{"formula": "aniline adsorbed on fluorinated monoclinic HfO2(-111), with 18.3 F per nm²", "case": "coverage 0.76 per nm², intact", "xc": "RPA@PBEsol//r2SCAN+rVV10", "remark": "not checked against measurements; the surface is metastable, as it has a lower form; a bond of the surface opens", "adsorption energy (negative if bound) [eV]": -1.59}
{"formula": "C₂H₄_ads on copper (111)", "xc": "rev-vdW-DF2", "remark": "this method missed its lab check", "adsorption energy (negative if bound) [eV]": -0.43, "formation energy (against CH4(g) and H2(g)) [eV]": 1.93}
{"formula": "I2 adsorbed on hydroxylated α-cristobalite SiO₂(101) with 4.9 single Si–OH groups per nm²", "case": "coverage 0.61 per nm², intact", "xc": "RPBE-D3//r2SCAN+rVV10", "remark": "the same calculation in r2SCAN+rVV10 missed its lab check", "adsorption energy (negative if bound) [eV]": -0.39}
{"formula": "atomic O adsorbed on hydroxylated MgO(111), with 13.1 bridging OH per nm²", "case": "coverage 1.09 per nm²", "xc": "r2SCAN+rVV10", "remark": "not checked against measurements; at best metastable, as a reacted form is lower in r2SCAN+rVV10", "adsorption energy (negative if bound) [eV]": -0.90, "adsorption energy (against half a free O2 molecule) [eV]": 1.93}
{"formula": "HCHO adsorbed on Al-terminated γ-TiAl(110)", "xc": "RPBE//rev-vdW-DF2", "remark": "the same calculation in rev-vdW-DF2 missed its lab check", "adsorption energy (negative if bound) [eV]": -1.24, "formation energy (against CH4(g), H2O(g) and H2(g)) [eV]": 1.13}
{"formula": "Ti(OMe)4 adsorbed on bare C54-TiSi2(001)", "case": "coverage 0.64 per nm², intact", "xc": "rev-vdW-DF2", "remark": "not checked against measurements; the slab relaxes otherwise than in r2SCAN+rVV10; the thin slab distorts; counts from the monomer, though the vapour can be largely dimers; the surface is metastable, as it has a lower form; a bond of the surface opens", "adsorption energy (negative if bound) [eV]": -3.38}
{"formula": "benzotriazole adsorbed on bare RuO2(110)", "case": "coverage 0.85 per nm², intact", "xc": "rev-vdW-DF2", "remark": "the same calculation in r2SCAN+rVV10 missed its lab check; at best metastable, as a reacted form is lower in r2SCAN+rVV10", "adsorption energy (negative if bound) [eV]": -2.13}
{"formula": "B₂H₆ on p(2×1)-O/W(110), 0.5 ML O in threefold hollows", "case": "coverage 0.88 per nm², intact", "xc": "rev-vdW-DF2", "remark": "not checked against measurements; at best metastable, as a reacted form is lower in r2SCAN+rVV10", "adsorption energy (negative if bound) [eV]": -0.33}